ZrTe (P-6m2), point defect Ca_Zr, 12.5% Ca doping by DFT (r2SCAN) => electronic density of states near the Fermi level (within about 0.4 eV) 0.542 states/eV per atom
MgCoGe (P4/nmm), point defect Ir_Co, 1 out of 8 by MS-PBEl => electronic density of states near the Fermi level (within about 0.4 eV) 0.451 states/eV per atom
MnGa4 (R-3m), point defect Ru_Ga, 1 out of 24 by hybrid DFT (HSE06) => electronic density of states near the Fermi level (within about 0.4 eV) 0.247 states/eV per atom, spin polarization P close to the Fermi level 6.75 %, total spin magnetic moment of the cell 0.499 μB, maximum atom-resolved spin moment 2.747 μB
Pt5CdSi (P4/mmm) by DFT (PBEsol) => electronic density of states near the Fermi level (within about 0.4 eV) 0.648 states/eV per atom
rock-salt InAs (Fm-3m), Au substituting for In, 1 in 27 by optB88-vdW (remark: doubtful) => electronic density of states near the Fermi level (within about 0.4 eV) 0.476 states/eV per atom
Sc6As5Se (C2/m), neutral point defect Se_As (site 3 of 3), periodic cell with 36 atoms by optB88-vdW => electronic density of states near the Fermi level (within about 0.4 eV) 0.275 states/eV per atom
Mg3Y3Cu2Zn (P31m), point defect Ni_Cu, 1 out of 6 by hybrid DFT (HSE06) => electronic density of states near the Fermi level (within about 0.4 eV) 0.592 states/eV per atom
Ti4N (Cmmm), neutral point defect Vac_Ti (15-fold site), periodic cell with 30 atoms by DFT (PBEsol) => electronic density of states near the Fermi level (within about 0.4 eV) 1.055 states/eV per atom
Zr3TiMoC5 (Cm), neutral point defect Mo_Zr (site 1 of 3), periodic cell with 30 atoms by DFT (r2SCAN) => electronic density of states near the Fermi level (within about 0.4 eV) 0.263 states/eV per atom
Sc4ZrAg3 (P4/mmm), neutral point defect Vac_Ag (14-fold site), periodic cell with 32 atoms by DFT-LDA => electronic density of states near the Fermi level (within about 0.4 eV) 1.192 states/eV per atom
VCo3 (Pm-3m), Nb substituting for Co, 4.17% Nb by HSE12 => electronic density of states near the Fermi level (within about 0.4 eV) 0.246 states/eV per atom
CaMgCu (P21/c), point defect In_Mg, 1 out of 8 by optB88-vdW => electronic density of states near the Fermi level (within about 0.4 eV) 0.560 states/eV per atom
HfZr3Fe4Cu2 (P1) by DFT (PBEsol) => electronic density of states near the Fermi level (within about 0.4 eV) 1.105 states/eV per atom, energy relative to the composition-weighted average of Zr2Fe2Cu and Hf2Fe2Cu in their C2/c forms 0.410 meV/atom
PtAgBi2 (P-3m1), point defect Si_Bi, 1 out of 18 by DFT (PBEsol) => electronic density of states near the Fermi level (within about 0.4 eV) 0.373 states/eV per atom
Nb5WC2N4 (P3m1) by hybrid DFT (HSE06) => electronic density of states near the Fermi level (within about 0.4 eV) 0.231 states/eV per atom
Rh2Pt7 (P-31m) by DFT (PBEsol) => electronic density of states near the Fermi level (within about 0.4 eV) 1.559 states/eV per atom
TiMo3Si2C6 (P3m1), Nb substituting for Ti, 1 in 4 by DFT-LDA => electronic density of states near the Fermi level (within about 0.4 eV) 0.458 states/eV per atom
InTiO2 (C2/m) by DFT-LDA => electronic density of states near the Fermi level (within about 0.4 eV) 0.815 states/eV per atom
SrMg2Rh (R3m) by DFT (PBEsol) => electronic density of states near the Fermi level (within about 0.4 eV) 0.500 states/eV per atom
Ca8Pt5Au (I-4), neutral point defect Vac_Ca (site 1 of 2), periodic cell with 28 atoms by hybrid DFT (HSE06) => electronic density of states near the Fermi level (within about 0.4 eV) 0.302 states/eV per atom
Cu6ZnGa (P-6m2), point defect Li_Ga, 1 out of 6 by HISS => electronic density of states near the Fermi level (within about 0.4 eV) 0.219 states/eV per atom
CrIr (P-6m2), point defect Rh_Ir, 1 out of 18 by DFT (PBEsol) => electronic density of states near the Fermi level (within about 0.4 eV) 0.930 states/eV per atom
gray tin (Sn), point defect Zn_Sn, 1 out of 32 by HISS (remark: doubtful) => electronic density of states near the Fermi level (within about 0.4 eV) 0.214 states/eV per atom
TaPd2 (Immm), Pb substituting for Ta, 1 in 9 by HISS => electronic density of states near the Fermi level (within about 0.4 eV) 0.411 states/eV per atom
MoN (Pm-3m), F substituting for N, 1 in 12 by r²SCAN+rVV10 => electronic density of states near the Fermi level (within about 0.4 eV) 0.383 states/eV per atom
SnSiGe2 (P3m1), point defect Bi_Sn (next to 4 Ge), 12.5% Bi doping by DFT (PBEsol) => electronic density of states near the Fermi level (within about 0.4 eV) 0.180 states/eV per atom
LaPdCuZn (R3m) by hybrid DFT (HSE06) => electronic density of states near the Fermi level (within about 0.4 eV) 0.496 states/eV per atom
Sr2MgIn7 (P-4m2), neutral point defect Sr_Mg, periodic cell with 40 atoms by vdW-DF-cx => electronic density of states near the Fermi level (within about 0.4 eV) 0.333 states/eV per atom
MgSc3S (Pm-3m) by DFT (r2SCAN) => electronic density of states near the Fermi level (within about 0.4 eV) 0.759 states/eV per atom
C15 NbCo2 (Fd-3m), point defect Rh_Co, 1 out of 16 by DFT-LDA => electronic density of states near the Fermi level (within about 0.4 eV) 1.536 states/eV per atom
YNiZn4 (P-6m2) by hybrid DFT (HSE06) => electronic density of states near the Fermi level (within about 0.4 eV) 0.422 states/eV per atom
SrGaSi (I41md), neutral point defect C_i, periodic cell with 30 atoms by AM05 => electronic density of states near the Fermi level (within about 0.4 eV) 0.381 states/eV per atom